Simulation summary

Compound  Space group  Functional  Mass per unit volume [g cm⁻³]  Formation energy with respect to competing phases [meV per atom]  Cohesive energy [eV/atom]
CuPtS₂Sb  Cmc2₁  DFT-r2SCAN  7.71  -24  4.06
BaGa₂S₂Se₂  Cccm  r2SCAN+rVV10  4.37  11  4.17